formula  symmetry  case  functional  remark  result
Ba2ZrMnO6  Fm-3m  -  r2SCAN meta-GGA  not the ground state  isotropic shear modulus μ (Hill approximation) 111.1 GPa; E$_{Hill}$ 274.4 GPa; elastic stiffness constant C$_{11}$ 318.6 GPa; elastic stiffness constant C$_{12}$ 100.1 GPa; elastic stiffness constant C$_{44}$ 112.3 GPa; max. atomic spin moment m$_{s}$ 2.638 Bohr magnetons
K$_{2}$HgCl$_{4}$  C2/m  (001) facet, 6.9 Å film  DFT-LDA  -  valence band maximum below the vacuum level 6.0 eV
Au$_{3}$NbTe$_{4}$  P$\bar{4}$3m  -  DFT (PBEsol)  -  calculated largest gap near E$_{F}$ 1.007 eV; calculated energy of the lowest unoccupied state relative to the highest occupied state 1.007 eV
Co5NiCu  R3m  (11-20) surface, 6.1 Å film  r2SCAN meta-GGA  -  ⟨d$_{NN}$⟩ 2.359 Å; distance between the top and bottom atomic planes of the slab 4.899 Å; minimum atomic pair distance r$_{min}$ 2.322 Å